- amorphous 59.4SiO₂-14.3B₂O₃-26.3ZrO₂ (mol%): r2SCAN+rVV10 (remark: a learned potential made the glass) harmonic heat capacity (500 K) 0.828 J/(g K), harmonic heat capacity (600 K) 0.881 J/(g K)
- amorphous Zr₀.₅₇Mg₀.₂₉La₀.₁₄O₀.₆₅₆N₀.₆₅₆: r2SCAN+rVV10 (remark: a learned potential made the glass) harmonic heat capacity (500 K) 0.528 J/(g K), harmonic heat capacity (600 K) 0.545 J/(g K)
- amorphous Hf₀.₈₈Si₀.₁₂O₀.₈N₀.₈: r2SCAN+rVV10 (remark: a learned potential made the glass) harmonic heat capacity (500 K) 0.308 J/(g K), harmonic heat capacity (600 K) 0.320 J/(g K)
- amorphous Sb13Te87: r2SCAN+rVV10 (remark: a learned potential made the glass) harmonic heat capacity (100 K) 0.170 J/(g K), harmonic heat capacity (150 K) 0.183 J/(g K), harmonic heat capacity (200 K) 0.189 J/(g K), harmonic heat capacity (250 K) 0.192 J/(g K), harmonic heat capacity (300 K) 0.193 J/(g K), harmonic heat capacity (400 K) 0.195 J/(g K)
- amorphous 63.9Al₂O₃-36.1MgO (mol%): r2SCAN+rVV10 (remark: a learned potential made the glass) harmonic heat capacity (100 K) 0.239 J/(g K), harmonic heat capacity (150 K) 0.418 J/(g K), harmonic heat capacity (200 K) 0.576 J/(g K), harmonic heat capacity (250 K) 0.704 J/(g K), harmonic heat capacity (300 K) 0.806 J/(g K), harmonic heat capacity (400 K) 0.945 J/(g K)
- amorphous 87SiO₂-13B₂O₃ (mol%): r2SCAN+rVV10 (remark: a learned potential made the glass) harmonic heat capacity (100 K) 0.275 J/(g K), harmonic heat capacity (150 K) 0.424 J/(g K), harmonic heat capacity (200 K) 0.552 J/(g K), harmonic heat capacity (250 K) 0.662 J/(g K), harmonic heat capacity (300 K) 0.757 J/(g K), harmonic heat capacity (400 K) 0.906 J/(g K)
- amorphous 71SiO₂-14.8P₂O₅-14.2Al₂O₃ (mol%): r2SCAN+rVV10 (remark: a learned potential made the glass) harmonic heat capacity (500 K) 0.969 J/(g K), harmonic heat capacity (600 K) 1.03 J/(g K)
- amorphous Ge₃₂Sb₂₇Se₄₁: r2SCAN+rVV10 (remark: a learned potential made the glass) harmonic heat capacity (500 K) 0.277 J/(g K), harmonic heat capacity (600 K) 0.279 J/(g K)
- amorphous Fe₅₅B₂₀Co₂₀Ta₅: r2SCAN (remark: a learned potential made the glass) harmonic heat capacity (100 K) 0.205 J/(g K), harmonic heat capacity (150 K) 0.291 J/(g K), harmonic heat capacity (200 K) 0.343 J/(g K), harmonic heat capacity (250 K) 0.376 J/(g K), harmonic heat capacity (300 K) 0.397 J/(g K), harmonic heat capacity (400 K) 0.422 J/(g K)
- amorphous Ta36Bi14Te50 oxide: r2SCAN+rVV10 (remark: a learned potential made the glass) harmonic heat capacity (100 K) 0.150 J/(g K), harmonic heat capacity (150 K) 0.210 J/(g K), harmonic heat capacity (200 K) 0.255 J/(g K), harmonic heat capacity (250 K) 0.288 J/(g K), harmonic heat capacity (300 K) 0.312 J/(g K), harmonic heat capacity (400 K) 0.344 J/(g K)
- amorphous Fe57B20W13Co10: r2SCAN (remark: a learned potential made the glass) harmonic heat capacity (100 K) 0.180 J/(g K), harmonic heat capacity (150 K) 0.251 J/(g K), harmonic heat capacity (200 K) 0.294 J/(g K), harmonic heat capacity (250 K) 0.321 J/(g K), harmonic heat capacity (300 K) 0.338 J/(g K), harmonic heat capacity (400 K) 0.359 J/(g K)
- amorphous Ge₃₅Te₄₄Se₂₁: r2SCAN+rVV10 (remark: a learned potential made the glass) harmonic heat capacity (100 K) 0.191 J/(g K), harmonic heat capacity (150 K) 0.220 J/(g K), harmonic heat capacity (200 K) 0.233 J/(g K), harmonic heat capacity (250 K) 0.240 J/(g K), harmonic heat capacity (300 K) 0.244 J/(g K), harmonic heat capacity (400 K) 0.248 J/(g K)
- amorphous Sn52Ga29Mg19 oxide: r2SCAN+rVV10 (remark: a learned potential made the glass) harmonic heat capacity (100 K) 0.174 J/(g K), harmonic heat capacity (150 K) 0.267 J/(g K), harmonic heat capacity (200 K) 0.341 J/(g K), harmonic heat capacity (250 K) 0.397 J/(g K), harmonic heat capacity (300 K) 0.438 J/(g K), harmonic heat capacity (400 K) 0.491 J/(g K)
- amorphous Co38Ni32B30: r2SCAN (remark: a learned potential made the glass) harmonic heat capacity (100 K) 0.224 J/(g K), harmonic heat capacity (150 K) 0.326 J/(g K), harmonic heat capacity (200 K) 0.392 J/(g K), harmonic heat capacity (250 K) 0.436 J/(g K), harmonic heat capacity (300 K) 0.466 J/(g K), harmonic heat capacity (400 K) 0.502 J/(g K)
- amorphous 57.1ZnO-16.1In₂O₃-18.6SnO₂-8.1Ga₂O₃ (mol%): r2SCAN+rVV10 (remark: a learned potential made the glass) harmonic heat capacity (100 K) 0.193 J/(g K), harmonic heat capacity (150 K) 0.279 J/(g K), harmonic heat capacity (200 K) 0.344 J/(g K), harmonic heat capacity (250 K) 0.391 J/(g K), harmonic heat capacity (300 K) 0.425 J/(g K), harmonic heat capacity (400 K) 0.467 J/(g K)
- amorphous Sb₁₆Ge₁₄Se₅₃Te₁₇: r2SCAN+rVV10 (remark: a learned potential made the glass) harmonic heat capacity (500 K) 0.263 J/(g K), harmonic heat capacity (600 K) 0.265 J/(g K)
- amorphous 53.3ZnO-30.4ZrO₂-8.7Ga₂O₃-7.6SnO₂ (mol%): r2SCAN+rVV10 (remark: a learned potential made the glass) harmonic heat capacity (500 K) 0.548 J/(g K), harmonic heat capacity (600 K) 0.565 J/(g K)
- amorphous 50.4In₂O₃-33.1ZnO-7.1Ga₂O₃-9.4SnO₂ (mol%): r2SCAN+rVV10 (remark: a learned potential made the glass) harmonic heat capacity (100 K) 0.177 J/(g K), harmonic heat capacity (150 K) 0.256 J/(g K), harmonic heat capacity (200 K) 0.315 J/(g K), harmonic heat capacity (250 K) 0.358 J/(g K), harmonic heat capacity (300 K) 0.389 J/(g K), harmonic heat capacity (400 K) 0.426 J/(g K)
- amorphous Ga23Sb7Te70: r2SCAN+rVV10 (remark: a learned potential made the glass) harmonic heat capacity (500 K) 0.217 J/(g K), harmonic heat capacity (600 K) 0.217 J/(g K)
- amorphous As₄₆Se₅₄: r2SCAN+rVV10 (remark: a learned potential made the glass) harmonic heat capacity (100 K) 0.225 J/(g K), harmonic heat capacity (150 K) 0.269 J/(g K), harmonic heat capacity (200 K) 0.290 J/(g K), harmonic heat capacity (250 K) 0.301 J/(g K), harmonic heat capacity (300 K) 0.307 J/(g K), harmonic heat capacity (400 K) 0.314 J/(g K)
- amorphous Si₀.₇₁Ca₀.₁₉B₀.₁O₀.₃₇₇N₀.₉₂₂: r2SCAN+rVV10 (remark: a learned potential made the glass) harmonic heat capacity (500 K) 0.946 J/(g K), harmonic heat capacity (600 K) 1.01 J/(g K)
- amorphous Si₄₅C₁₆H₃₉ (2.186 g/cm3): r2SCAN+rVV10 (remark: a learned potential made the glass; the alloy has partly unmixed) harmonic heat capacity (500 K) 1.14 J/(g K), harmonic heat capacity (600 K) 1.22 J/(g K)
- amorphous Co₅₆Fe₂₃B₂₁: r2SCAN (remark: a learned potential made the glass) harmonic heat capacity (100 K) 0.227 J/(g K), harmonic heat capacity (150 K) 0.324 J/(g K), harmonic heat capacity (200 K) 0.384 J/(g K), harmonic heat capacity (250 K) 0.421 J/(g K), harmonic heat capacity (300 K) 0.446 J/(g K), harmonic heat capacity (400 K) 0.474 J/(g K)
- amorphous Ge₃₃Si₈S₃₀Se₂₉: r2SCAN+rVV10 (remark: a learned potential made the glass) harmonic heat capacity (500 K) 0.409 J/(g K), harmonic heat capacity (600 K) 0.414 J/(g K)